DFT results

Crystal	System	Theory	Remark	¹⁷O QCC (C_Q) [MHz]	EFG asymmetry parameter η
low-density non-crystalline InGaZnO4 (mass density 5.24 g/cm³)	O atom (bonded to 2 In and 1 Zn; 3.55 Å from the defect) at interstitial H (charge -1; as a hydroxyl; nearest metals Ga at 2.5 Å, Zn at 2.5 Å, In at 2.7 Å, Zn at 3.0 Å and In at 3.1 Å)	r²SCAN	such values missed their lab check; a learned potential made the glass; it may ionize in a larger cell; metals trap two of the electrons, and in HSE06 such forms are almost never as stable as charge +1; includes a lasting rearrangement of the glass	5.84	0.55